Simulation summary

orthorhombic intermetallic Y3Os in Pnma, No. 62, r2SCAN-relaxed structure, c < a < b; DFT-HSE06; ballistic-limit conductance per cross-sectional area, current crossing the (001) plane: 0.239 ×10¹⁵ S/m²; ballistic-limit conductance per cross-sectional area, current crossing the (100) plane: 0.210 ×10¹⁵ S/m²; ballistic-limit conductance per cross-sectional area, current crossing the (010) plane: 0.228 ×10¹⁵ S/m²; ballistic-limit conductance per cross-sectional area, current crossing the (110) plane: 0.219 ×10¹⁵ S/m²; ballistic-limit conductance per cross-sectional area, current crossing the (101) plane: 0.231 ×10¹⁵ S/m²; ballistic-limit conductance per cross-sectional area, current crossing the (011) plane: 0.234 ×10¹⁵ S/m²